First-principles data

r2SCAN+rVV10 predicts that SnPdTe₂S₂ (space group P2/m, #10) has an average DOS within approximately ±0.2 eV of the Fermi level of 0.193 states/eV per atom.